DFT results

DFT (PBEsol) run on Y2C3N6 [C2/m], germanium atom occupying a nitrogen lattice site (GeN) (site 3 of 3), 1 in 18 finished: energy of substitution = 5.7 eV
DFT (PBEsol) run on Ti5VN3 [Cmmm], sulfur atom occupying a nitrogen lattice site (S_N) (site 4 of 4), 1 in 12 finished: energy of substitution = 2.5 eV
r2SCAN meta-GGA run on Ba4GeP [P4/mmm], C substituting for P, 1 in 4 finished: energy of substitution = 4.9 eV
HSE06 hybrid DFT run on Pt2NiAl3 [P-4m2], zinc atom occupying a platinum lattice site (ZnPt), 1 in 8 (remark: doubtful: it includes the strain energy of another functional's geometry) finished: energy of substitution = 2.5 eV
MACE-MPA-0 (machine-learned potential) run on purple plague (AuAl2), hafnium atom occupying a gold lattice site (HfAu), 1 in 16 finished: energy of substitution = 3.5 eV
r²SCAN+SOC run on YSc2AlN4 [Cmmm], phosphorus atom occupying a nitrogen lattice site (PN) (next to 1 Al, 4 Sc and 1 Y), 1 in 16 finished: energy of substitution = 3.3 eV
DFT-LDA run on Ni6InSn [P-6m2], Au substituting for Ni (site 2 of 2), 1 in 18 (remark: doubtful: it includes the strain energy of another functional's geometry) finished: energy of substitution = 0.4 eV
HSE06 hybrid DFT run on Nb8CN3 [P-3m1], O substituting for N (site 2 of 2), 1 in 12 finished: energy of substitution = -0.3 eV
r2SCAN meta-GGA run on ScRhCu4 [F-43m], Hf substituting for Sc, 1 in 4 finished: energy of substitution = 0.0 eV
rev-vdW-DF2 run on KNaCd2Sb2 [P-3m1], barium atom occupying a potassium lattice site (BaK), 1 in 4 (remark: doubtful: it includes the strain energy of another functional's geometry) finished: energy of substitution = -1.1 eV
HSE06 hybrid DFT run on Cu2CdSiS2Te2 [C2], Bi substituting for Te, 1 in 8 (remark: doubtful: it includes the strain energy of another functional's geometry) finished: energy of substitution = 1.8 eV
PET-OMat-S (machine-learned potential) run on Cu3Au-type Pt3Sn, germanium atom occupying a tin lattice site (GeSn), 1 in 8 finished: energy of substitution = 0.7 eV
optB88-vdW run on Zr2Pd9Ga [P4/mmm], titanium atom occupying a zirconium lattice site (TiZr), 1 in 4 (remark: doubtful: it includes the strain energy of another functional's geometry) finished: energy of substitution = 0.9 eV
r²SCAN+D3(BJ)-ATM run on Sr2ZnTeO6 [C2/m], nitrogen atom occupying an oxygen lattice site (NO) (5-fold site), 1 in 24 finished: energy of substitution = 5.1 eV
r2SCAN meta-GGA run on Zr5Pb3S [P63/mcm], boron atom occupying a sulfur lattice site (BS), 1 in 4 finished: energy of substitution = 1.9 eV
PET-OMAD-S (machine-learned potential) run on Sc4Ru7Ge6 [Im-3m], As substituting for Ge, 1 in 12 finished: energy of substitution = -0.5 eV
DFT (PBEsol) run on Sn4GeSi7 [P1], aluminum atom occupying a tin lattice site (AlSn) (site 2 of 4), 1 in 12 finished: energy of substitution = -0.1 eV
DFT (PBEsol) run on YV6Sn6 [P6/mmm], bismuth atom occupying a tin lattice site (Bi_Sn) (6-fold site), 1 in 18 finished: energy of substitution = 0.8 eV
r²SCAN-L run on NiAs-type TiSe [P63/mmc], nickel atom occupying a titanium lattice site (NiTi), 1 in 18 (remark: doubtful: it includes the strain energy of another functional's geometry) finished: energy of substitution = 1.5 eV
HSE06 hybrid DFT run on Hf5Si3 [P63/mcm], rhodium atom occupying a hafnium lattice site (RhHf) (15-fold site), 1 in 20 finished: energy of substitution = 1.0 eV
vdW-DF-cx run on NbCo2Cu [Fm-3m], silver atom occupying a copper lattice site (AgCu), 1 in 8 (remark: doubtful: it includes the strain energy of another functional's geometry) finished: energy of substitution = 0.9 eV
r2SCAN meta-GGA run on MgSc2InN [P4/mmm], carbon atom occupying a nitrogen lattice site (CN), 1 in 8 finished: energy of substitution = 2.6 eV
DFT (PBEsol) run on SrIrSi [P213], germanium atom occupying a silicon lattice site (GeSi), 1 in 8 finished: energy of substitution = 0.4 eV
HSE06 hybrid DFT run on BaSi2 [P6/mmm], Au substituting for Si, 1 in 24 (remark: doubtful: the cells may differ in a second way, such as a distortion that only some of them made, so their differences needn't come from the stated change) finished: energy of substitution = -1.9 eV